DFT results

When ScPd8Bi2 (C2/m, no. 12) is calculated with DFT-r2SCAN, the interband ε2 (3 eV) is 15 and the interband ε2 (5 eV) is 7.1.